Calculated properties

crystal; space group; system; method; remark; energy relative to the Pm order with 22% unlike pairs [meV/atom]
ordered GeS0.5Se0.25Te0.25; Pm, monoclinic; 44% unlike-species pairs, Pm ordering; hybrid DFT (HSE06); doubtful: it includes the strain energy of another functional's geometry; 62.65
SnHfSi2O8; Cm, monoclinic; -; DFT (LDA); doubtful: it includes the strain energy of another functional's geometry; 2.602